GGA-PBEsol predicts that a free-standing 0.2 nm thick (110) film of CoAl (space group Pm-3m) (1 atomic layer) has a g(E_F), electronic density of states per atom at the Fermi level of 1.60 states/(eV atom). rev-vdW-DF2//r2SCAN+rVV10 predicts that the reaction Hf(acac)2* + F* + Hacac(g) → Hf(acac)3* + HF(g) at a top Hf atom (originally bonded to 6 F) on (100) surface of HfF4 (surface area of 1.52 nm² per cell) (remark: not checked against measurements; a state may be metastable) has a reaction energy of the ligand's uptake of 0.71 eV. PBEsol + transition-state theory with r2SCAN vibrations predicts that an Y self-interstitial (Y_i) in YAl2 (space group No. 227) (remark: the same calculation in r2SCAN missed its lab check on diffusion in compounds; its lowest form is Y on Al's site plus Al interstitial; a lower path may exist) has a log10(D_defect / cm² s⁻¹) at 300 °C of -14.0. a collision-limit estimate on CCSD(T)//PBE0-D3(BJ) gives the gas-phase reaction AsMe → As + Me (remark: not checked against measurements) an upper-limit estimate of log10(k_∞ / s⁻¹) at T = 200 °C of -8.7, an upper-limit estimate of log10(k_∞ / s⁻¹) at T = 300 °C of -4.4 and an upper-limit estimate of log10(k_∞ / s⁻¹) at T = 400 °C of -1.4.